Simulation summary

Crystal, System, Theory, Remark, ²H NMR quadrupolar coupling parameter C_Q [MHz], EFG asymmetry parameter η
a-In-Zn-O (cation ratio In:Zn = 1:1), "H atom (neighbours Zn at 1.66 Å (which has 3 O), In at 1.88 Å (5 O); nearest O at 2.62 and 2.81 Å) at interstitial H (charge -1; as H on metal; nearest metals Zn at 1.7 Å, In at 1.9 Å, Zn at 2.5 Å, Zn at 3.2 Å and In at 3.3 Å)", LAK on r²SCAN geometries, "such values missed their lab check, which had only other elements; a learned potential made the glass; usually not the lowest form at this charge", 0.068, 0.21